Mg at the Σ3(112)[1-10] symmetric tilt GB in fcc Al, substituted for Al, areal solute concentration 5.12 atoms/nm² | r²SCAN (remark: the solute changed the boundary's structure) | shortest magnesium-aluminum distance 2.82 Å | d_min(Mg-Mg) 2.82 Å | increase in normal expansion over the pure, solute-free grain boundary -0.19 Å